Computed values

Calculations on a substitutional cadmium impurity at the lutetium site (Cd$_{Lu}$) (site 1 of 2) in LuBi$_3$O$_6$ (R$\bar{3}$, rhombohedral) (1 in 4) with r2SCAN yield a calculated widest gap in the density of states around E$_F$ of 2.738 eV and a calculated occupied-unoccupied gap of 0.000 eV.

Calculations on a neutral aluminum-site vacancy (V$_{Al}$) (site 1 of 3) in ordered In$_{0.25}$Ga$_{0.25}$Al$_{0.5}$P (P$\bar{4}$m2, tetragonal) (32-atom cell) with HSE06 yield a calculated widest gap in the density of states around E$_F$ of 1.692 eV and a calculated occupied-unoccupied gap of 0.000 eV.

Calculations on Mg5P8 (C2/m) with PBEsol yield a calculated widest gap in the density of states around E$_F$ of 0.411 eV and a calculated occupied-unoccupied gap of 0.411 eV.

Calculations on a neutral bromine-site vacancy (V$_{Br}$) (3-fold site) in KAuBr$_6$ (P$\bar{1}$, triclinic) (32-atom cell) with M06-SX yield a calculated widest gap in the density of states around E$_F$ of 1.945 eV, a calculated occupied-unoccupied gap of 1.945 eV, a total spin magnetic moment of the cell of 1 μ_B and a largest local spin magnetic moment μ$_{spin}$ of 0.351 μ_B.

Calculations on SrBi$_2$Al$_2$O$_7$ (R32, rhombohedral) with M05-2X yield a calculated widest gap in the density of states around E$_F$ of 7.626 eV and a calculated occupied-unoccupied gap of 7.626 eV.

With r2SCAN, we obtain for substitutional silver on the magnesium site (site 1 of 2) in rhombohedral Mg₂CoWO₆ (R3) (substitution level 1/8) (remark: doubtful: the run may have ended in a false, metastable or unconverged electronic or spin state) a calculated widest gap in the density of states around E$_F$ of 1.168 eV and a calculated occupied-unoccupied gap of 0.000 eV.

With GW (G₀W₀@r²SCAN), we obtain for a neutral phosphorus-on-aluminum antisite (P$_{Al}$) in ordered AlSb$_{0.75}$P$_{0.25}$ (P$\bar{4}$3m, cubic) (32-atom cell) a calculated widest gap in the density of states around E$_F$ of 0.724 eV and a calculated occupied-unoccupied gap of 0.724 eV.

Calculations on P substituting for Se (next to 6 Sn) in Sn2GeSeTe2 (P3m1) (1 in 6) with LDA yield a calculated widest gap in the density of states around E$_F$ of 0.306 eV and a calculated occupied-unoccupied gap of 0.000 eV.